DFT results

* PtAg3Cu4 in #25, +0.75% (010) biaxial strain: EAM (force field) strain-induced change in total energy 0.481 meV per atom, average in-plane stress (tensile positive) 0.698 GPa